According to DFT-LDA, Y4C2Te (P21/m) has a DOS within ~0.4 eV of E_F of 0.519 states/eV per atom.
At the r2SCAN meta-GGA level, B2 RuAl (Pm-3m) shows a DOS within ~0.4 eV of E_F of 0.736 states/eV per atom.
At the MGGAC level, Ta_Ti in Ti3Ni4 (R-3) (substituted fraction x = 1/12) shows a DOS within ~0.4 eV of E_F of 0.793 states/eV per atom.
At the MS-PBEl level, Sc_Hf in HfNiAuAl (P-3m1) (substituted fraction x = 1/8) shows a DOS within ~0.4 eV of E_F of 0.427 states/eV per atom.
At the HSE06 hybrid DFT level, neutral C_i in La5Pb3Se (P63/mcm) (36 atoms per supercell) shows a DOS within ~0.4 eV of E_F of 0.416 states/eV per atom.
At the r2SCAN meta-GGA level, Bi_Sb (4-fold site) in Ca2Rh4InSb3 (C222) (substituted fraction x = 1/9) shows a DOS within ~0.4 eV of E_F of 0.563 states/eV per atom.
According to DFT-LDA, neutral Va_Te (site 2 of 2) in Y6Si2SbTe3 (P-1) (36 atoms per supercell) has a DOS within ~0.4 eV of E_F of 0.335 states/eV per atom.
At the r2SCAN+rVV10 level, Ti3VC2P2 (P3m1) shows a DOS within ~0.4 eV of E_F of 0.434 states/eV per atom.
According to HSE06 hybrid DFT, neutral N_i in Ti2Pt (I4/mmm) (27 atoms per supercell) has a DOS within ~0.4 eV of E_F of 0.509 states/eV per atom.
At the DFT-LDA level, Te_Sb in alpha-MgAgSb (substituted fraction x = 1/8) shows a DOS within ~0.4 eV of E_F of 0.159 states/eV per atom.
At the SCAN+rVV10 level, YPtAuIn (F-43m) shows a DOS within ~0.4 eV of E_F of 0.428 states/eV per atom.
At the HSE06 hybrid DFT level, neutral Va_Ti (site 2 of 2) in NbTi3O8 (Immm) (36 atoms per supercell) shows a DOS within ~0.4 eV of E_F of 0.186 states/eV per atom.
According to DFT (PBEsol), neutral Va_P in CaPt4P2 (P42/mnm) (28 atoms per supercell) has a DOS within ~0.4 eV of E_F of 0.451 states/eV per atom.
At the SG4 level, a neutral Sn vacancy in Ru2InSn (P4/mmm) (32-atom cell) shows a DOS within ~0.4 eV of E_F of 0.951 states/eV per atom.
According to HSE03, Al substituting for In in alpha′-Ag3In (Pm-3m) (1 in 8) (remark: doubtful) has a DOS within ~0.4 eV of E_F of 0.294 states/eV per atom.
At the HSE06 hybrid DFT level, Au substituting for Pt in Sr3Pt (P312) (1 in 6) shows a DOS within ~0.4 eV of E_F of 0.563 states/eV per atom.